First-principles data

| Formula | Symmetry | Functional | Remark | Formation energy referenced to the P42/nmc phases of ZrO2 and SnO2 [meV per atom] |
|---|---|---|---|---|
| ZrSnO4 | I4_1/a | MS2 | doubtful: it includes the strain energy of another functional's geometry | -19.36 |